Q: What does r2SCAN for the defects, against the other code's G0W0 band edges give for CdBaOS [P6_3mc]?
A: The p-type pinning energy E_pin(p) − E_VBM(G₀W₀) is 1.69 eV and the E_CBM(G0W0) − EF at the n-type doping limit is -0.52 eV.

Task: estimate the r2SCAN+U result for MnNi3O4 [Pm-3m].
Answer: shear elastic modulus 94 GPa and modulus of elasticity in tension 243 GPa

Q: What does DFT (r2SCAN) give for Be4Hf3C5 [R-3m]?
A: The B0 is 227 GPa.

Task: estimate the r2SCAN+U result for columbite-type nickel(II) metavanadate.
Answer: shear elastic modulus 75 GPa and modulus of elasticity in tension 196 GPa

Task: estimate the a learned potential, quasi-harmonic to first order, on a structure that the potential relaxed and DFT didn't result for CaHf3B8 [P6/mmm].
Answer: average linear thermal expansion coefficient at 300 K (machine-learning potential) 5.4 ppm/K, MLIP-predicted mean CLTE, 300 K to 1000 K 7.2 ppm/K, MLIP-predicted mode-averaged Gruneisen parameter at T = 300 K 1.30, MLIP-predicted isochoric thermal pressure coefficient at 300 K 3.39 MPa/K, linear thermal expansion coefficient along the a axis at 300 K from a machine-learning potential 4.8 ppm/K and b-axis CTE at 300 K (ML potential) 4.8 ppm/K

Q: What does r2SCAN+rVV10 give for Os2MoMg [Fm-3m]?
A: The density is 14.23 g cm⁻³, the signed distance to the hull of all other phases (positive above) is 117 meV atom⁻¹, the cohesion energy is 6.19 eV atom⁻¹ and the density of states at the Fermi level is 0.197 per eV per atom.

Q: What does linear response in r2SCAN give for Be3AgCu5Li [P4mm] (spin-orbit: if heavy)?
A: The electron-phonon coupling constant λ is 0.31.

Q: What does SCAN give for Ir3LaBaGe5 [P4mm]?
A: The density is 10.29 g cm⁻³ and the density of states at the Fermi level is 0.33 per eV per atom.

Task: estimate the DFT (r2SCAN) result for Al3TiHf4C7 [P3m1].
Answer: formation enthalpy -0.76 eV atom⁻¹

Q: What does hybrid DFT (HSE06) give for AlLiGe2Si5As2 [P3m1] (temperature: 300)?
A: The BTE-calculated κ_latt in the direction of easiest heat flow at 300 K (DFT-HSE06) is 34.92 W/(m·K), the directionally averaged lattice thermal conductivity κL of the isotopically pure crystal at 300 K from the HSE06 phonon BTE is 25.85 W/(m·K), the fraction of the scattering of heat-carrying phonons arising from four-phonon (4ph) processes in an HSE06 Boltzmann transport calculation at 300 K is 8.3 %, the Λ50 at 300 K (phonon BTE, HSE06) is 92.8 nm, the a-axis lattice thermal conductivity at 300 K (BTE, HSE06) is 34.92 W/(m·K) and the κL along b at 300 K (BTE, HSE06) is 34.92 W/(m·K).

Q: What does DFT (r2SCAN) give for dysprosium oxysulfide [P-3m1] (remark: 4f levels left out)?
A: The calculated bandgap energy is 3.38 eV.

Task: estimate the the Boltzmann equation for a metal (r2SCAN, scaled by Ziman's formula, with PBEsol's spin-orbit correction) result for Sc2SbTe [P6_3/mmc] (spin-orbit: if heavy).
Answer: phonon-limited resistivity at 77 K from the Ziman formula (r2SCAN, including any spin-orbit correction) 4.93 μΩ-cm

Q: What does r2SCAN+D4 give for AlSi2S [P-3m1]?
A: The density is 2.26 g cm⁻³ and the signed distance to the hull of all other phases (positive above) is 25 meV atom⁻¹.

Task: estimate the HSE06+D3 result for caesium dibromochloride [P6_3/mmc].
Answer: calculated lowest direct bandgap 2.52 eV, calculated SOC-corrected band gap 2.48 eV, density 4.25 g cm⁻³ and signed distance to the hull of all other phases (positive above) 83 meV atom⁻¹

Task: estimate the r2SCAN+rVV10 result for LaSr2O3 [Immm].
Answer: difference in reflectivity between polarization directions at a wavelength of 633 nm 17 points, avg. imaginary dielectric constant from band-to-band transitions (800–2500 nm) 0.3, mean absorption cross section per unit volume of a small sphere in water at wavelengths from 700 to 1350 nm 52.7 μm² per μm³ and mean absorption cross section per unit volume of a small sphere in water at wavelengths from 400 to 700 nm 10.9 μm² per μm³

Task: estimate the the Boltzmann equation for a metal (r2SCAN, scaled by Ziman's formula, with PBEsol's spin-orbit correction) result for HfSiTe [P4/nmm] (spin-orbit: if heavy).
Answer: phonon-limited resistivity at 77 K from the Ziman formula (r2SCAN, including any spin-orbit correction) 2.14 μΩ-cm

Task: estimate the r2SCAN+rVV10 result for Ga2ZnON2 [P3m1].
Answer: formation enthalpy -1.02 eV atom⁻¹

Q: What does DD-r2SCANH give for h-boron nitride [P6_3/mmc]?
A: The calculated bandgap energy is 6.69 eV.
Measurements on it find a band gap of 6.0 eV (hexagonal, direct).

Task: estimate the a learned potential, quasi-harmonic to first order, on a structure that the potential relaxed and DFT didn't result for Ca9Sn3Si4O16I8 [P1].
Answer: average linear thermal expansion coefficient at 300 K (machine-learning potential) 17.5 ppm/K, MLIP-predicted mean CLTE, 300 K to 1000 K 18.3 ppm/K, MLIP-predicted mode-averaged Gruneisen parameter at T = 300 K 1.12 and MLIP-predicted isochoric thermal pressure coefficient at 300 K 1.75 MPa/K

Task: estimate the DFT (r2SCAN) result for chalcopyrite ZnSiSb2.
Answer: density 5.10 g cm⁻³, signed distance to the hull of all other phases (positive above) 45 meV atom⁻¹ and cohesion energy 2.84 eV atom⁻¹

Task: estimate the DFT (r2SCAN) result for InHg3S4 [I-42m].
Answer: r2SCAN electron-phonon resistivity at 300 K in the lowest-resistivity direction 78.35 μΩ-cm, ρ_max/ρ_min over crystal directions in r2SCAN 1.03, Ziman resistivity ρe-ph at T = 77 K (r²SCAN) 13.02 μΩ-cm, phonon-limited temperature coefficient of resistivity α (r2SCAN, 300 K) 0.362 % per K, r2SCAN Drude scattering time τ at 300 K 7.0 fs and unscreened plasma frequency ωp from the r²SCAN functional 2.97 eV

Task: estimate the DFT (r2SCAN) result for LuAu3Ga2O6 [P63/mcm].
Answer: B0 156 GPa

Task: estimate the DFT (r2SCAN) result for Co2CsAs2 [P-3m1].
Answer: B0 48 GPa

Q: What does r2SCAN+rVV10 give for MgGe2P2Cl2 [R-3m]?
A: The density is 3.20 g cm⁻³, the signed distance to the hull of all other phases (positive above) is 16 meV atom⁻¹ and the cohesion energy is 3.76 eV atom⁻¹.

Q: What does DD-RSH-CAM with spin-orbit coupling give for Al2GaCu3O6 [P-3m1]?
A: The calculated bandgap energy is 3.81 eV.

Task: estimate the DFT (r2SCAN) result for AlHfCN [P3m1].
Answer: formation enthalpy -1.12 eV atom⁻¹

Task: estimate the DFT (r2SCAN) result for Ra7ThB6O18 [R-3].
Answer: density 6.69 g cm⁻³, signed distance to the hull of all other phases (positive above) -6 meV atom⁻¹ and cohesion energy 6.29 eV atom⁻¹

Task: estimate the hybrid DFT (HSE06) result for Bi2GeO5 [Cmc2_1].
Answer: calculated bandgap energy 3.76 eV
Experiment gives Bi2GeO5 (orthorhombic, Cmc21) an optical gap of 3.35 eV (powder, nanostructure, from absorption edge near 370 nm, nanosheet microflowers, UV-vis diffuse reflectance).

Q: What does DFT (r2SCAN) give for a (110)-oriented Au5Sc6 surface [Immm]?
A: The surface energy σ is 1.25 J/m2.

Q: What does DFT (r2SCAN) give for Mn3Cu2S4 [Cc]?
A: The total magnetic moment per atom is 0.00 μ_B/atom.

Task: estimate the DFT (r2SCAN) result for SrSb2Te8Se2 [C2221].
Answer: formation enthalpy -0.31 eV atom⁻¹

Task: estimate the r2SCAN+rVV10 result for SnSr10RbSb9 [Iba2].
Answer: calculated lowest direct bandgap 0.87 eV